Computed values

DFT-LDA run on rock-salt ScAs (Fm-3m) finished: νH = 0.246, polycrystalline P-wave velocity = 5.924 km s⁻¹, shear sound speed (polycrystalline) = 3.438 km s⁻¹, Debye temperature from elastic wave velocities = 424.0 K